Task: estimate the r2SCAN meta-GGA result for cubic Fe$_7$PtN$_2$ (Fm$\bar{3}$m).
Answer: interband contribution to ε$_2$ at 3 eV 13 and interband contribution to ε$_2$ at 5 eV 8.6

Task: estimate the r2SCAN meta-GGA result for tetragonal NiAuIn$_4$ (P4/mmm).
Answer: ΔE$_f$ -0.25 eV per atom